First-principles data

[r2SCAN+rVV10] wurtzite-phase Al0.86B0.14N(0001) film with top and bottom WSi2(110) electrodes shorted together, 8 cation planes thick, ordered alloy with zigzag chains of the rarer cation, tetragonal WSi2 strained to fit the film, single domain, at the interface that the polarization points toward (remark: not checked against measurements; an interface reacted): number of contacts per unit area between film Al and electrode W atoms = 9.0 per nm², minimum Al(film)–W(electrode) interatomic distance d_min = 2.64 Å, average contact length d_avg from aluminum in the film to tungsten in the electrode = 2.86 Å